{"compound": "4H-SiC", "space_group": "P63mc", "system": "C on Si's site next to S on C's site, in its lowest form at each charge", "method": "DFT-HSE06", "remark": "not checked against measurements", "lowest eigenvalue of the elastic dipole tensor in charge state +1, with the Fermi level at the VBM (positive for lattice expansion) [eV]": -6.4, "intermediate principal value of the force dipole tensor (elastic dipole, positive for dilation of the crystal) in the +1 charge state, E_F at the valence band top [eV]": -1.1, "elastic dipole tensor, max. principal value (q = +1, E_F at VBM, > 0 for expansion) [eV]": 14.4}
{"compound": "monoclinic HfO2", "space_group": "P21/c", "system": "Ba on Hf's site next to interstitial Cu, in its lowest form at each charge", "method": "DFT-r2SCAN", "remark": "the supercell may bias an open shell's anisotropy; not checked against measurements", "algebraically smallest eigenvalue of P_ij, the elastic dipole tensor, in the 0 charge state (positive if the crystal expands) [eV]": 26.0, "intermediate principal elastic dipole component, charge 0 (sign convention: positive = expansive) [eV]": 29.8, "largest principal value of the elastic dipole tensor in charge state 0 (positive for lattice expansion) [eV]": 44.9}
{"compound": "wurtzite GaN", "space_group": "P63mc", "system": "Mn on Ga's site next to interstitial Be, in its lowest form at each charge", "method": "DD-r2SCAN", "remark": "not checked against measurements", "lowest eigenvalue of the elastic dipole tensor in charge state +2, with the Fermi level at the VBM (positive for lattice expansion) [eV]": 6.0, "intermediate principal value of the force dipole tensor (elastic dipole, positive for dilation of the crystal) in the +2 charge state, E_F at the valence band top [eV]": 13.5, "elastic dipole tensor, max. principal value (q = +2, E_F at VBM, > 0 for expansion) [eV]": 14.1}
{"compound": "monoclinic ZrO2", "space_group": "P21/c", "system": "Ca on Zr's site next to Ta on Zr's site, in its lowest form at each charge", "method": "DFT-r2SCAN", "remark": "the supercell may bias an open shell's anisotropy; not checked against measurements", "lowest eigenvalue of the elastic dipole tensor in charge state -2, with the Fermi level at the VBM (positive for lattice expansion) [eV]": 1.8, "intermediate principal value of the force dipole tensor (elastic dipole, positive for dilation of the crystal) in the -2 charge state, E_F at the valence band top [eV]": 4.0, "elastic dipole tensor, max. principal value (q = -2, E_F at VBM, > 0 for expansion) [eV]": 12.2}
{"compound": "diamond-cubic Ge", "space_group": "Fd-3m", "system": "Si on Ge's site next to interstitial F, in its lowest form at each charge", "method": "DD-r2SCAN", "lowest eigenvalue of the elastic dipole tensor in charge state -1, with the Fermi level at the VBM (positive for lattice expansion) [eV]": -0.2, "intermediate principal value of the force dipole tensor (elastic dipole, positive for dilation of the crystal) in the -1 charge state, E_F at the valence band top [eV]": 3.1, "elastic dipole tensor, max. principal value (q = -1, E_F at VBM, > 0 for expansion) [eV]": 3.1}
{"compound": "low quartz (O₂Si)", "system": "P incorporated on the Si sublattice adjacent to a Si monovacancy, in its lowest form at each charge", "method": "DD-r2SCAN", "remark": "the supercell may bias an open shell's anisotropy; depends on the cell's size; not checked against measurements", "algebraically smallest eigenvalue of P_ij, the elastic dipole tensor, in the 0 charge state (positive if the crystal expands) [eV]": -25.6, "intermediate principal elastic dipole component, charge 0 (sign convention: positive = expansive) [eV]": 4.0, "largest principal value of the elastic dipole tensor in charge state 0 (positive for lattice expansion) [eV]": 12.6}
{"compound": "θ-Al₂O₃", "system": "Hf incorporated on the Al sublattice adjacent to N incorporated on the O sublattice, in its lowest form at each charge", "method": "DFT-HSE06", "remark": "not checked against measurements", "algebraically smallest eigenvalue of P_ij, the elastic dipole tensor, in the 0 charge state (positive if the crystal expands) [eV]": 14.3, "intermediate principal elastic dipole component, charge 0 (sign convention: positive = expansive) [eV]": 17.1, "largest principal value of the elastic dipole tensor in charge state 0 (positive for lattice expansion) [eV]": 18.0}
{"compound": "OZn", "system": "Si incorporated on the Zn sublattice adjacent to Sn incorporated on the Zn sublattice, in its lowest form at each charge", "method": "DFT-r2SCAN", "remark": "not checked against measurements", "lowest eigenvalue of the elastic dipole tensor in charge state +2, with the Fermi level at the VBM (positive for lattice expansion) [eV]": 8.2, "intermediate principal value of the force dipole tensor (elastic dipole, positive for dilation of the crystal) in the +2 charge state, E_F at the valence band top [eV]": 8.6, "elastic dipole tensor, max. principal value (q = +2, E_F at VBM, > 0 for expansion) [eV]": 15.3}